DFT results

r2SCAN meta-GGA predicts that LiAlGeS4 (I-4, No. 82) has a theoretical least direct gap of 3.40 eV.
HSE06 hybrid DFT predicts that NbF5 (Pnma) has a theoretical least direct gap of 7.04 eV and a theoretical band gap with spin-orbit coupling of 7.01 eV.
GW (G0W0 from r2SCAN) predicts that MnSc2TeO8 (Cmmm, No. 65) has a theoretical least direct gap of 2.94 eV, a theoretical band gap with spin-orbit coupling of 2.72 eV, a quasiparticle weight at valence top of 0.71 and a quasiparticle weight at conduction bottom of 0.71.
HSE06 hybrid DFT predicts that Na3USn2Se6 (C2/m, No. 12) has a theoretical least direct gap of 1.22 eV.